DFT results

HSE06-D3//r²SCAN+rVV10 run on Cl2 adsorbed on dried amorphous SiO2, with strained, exposed Si and 1.4 free OH per nm², coverage 0.69 per nm², intact (remark: the same calculation in r2SCAN+rVV10 missed its lab check; one small patch, and a learned potential made the glass; the surface is metastable, as it has a lower form) finished: adsorption energy, defined as E(adsorbate/surface) − E(surface) − E(free adsorbate) = -0.39 eV
HSE06-D3//r²SCAN+rVV10 run on SiH3(NEt2) adsorbed on hydroxylated monoclinic HfO2(-111), with 2.3 terminal OH and 2.3 bridging OH per nm², molecular adsorbate, areal density 0.76 nm⁻² (remark: not checked against measurements) finished: adsorption energy, defined as E(adsorbate/surface) − E(surface) − E(free adsorbate) = -1.75 eV
HSE06-D3//r²SCAN+rVV10 run on CH4 adsorbed on the clean α-Al2O3(0001) surface, molecular adsorbate, areal density 0.73 nm⁻² finished: adsorption energy, defined as E(adsorbate/surface) − E(surface) − E(free adsorbate) = -0.40 eV
optB88-vdW//rev-vdW-DF2 run on HCN on the Si-terminated (110) surface of Mo3Si (remark: the same calculation in rev-vdW-DF2 missed its lab check) finished: energy of adsorption (negative = exothermic) = -1.44 eV, ΔEf (vs. CH4(g), NH3(g), H2(g)) = 1.66 eV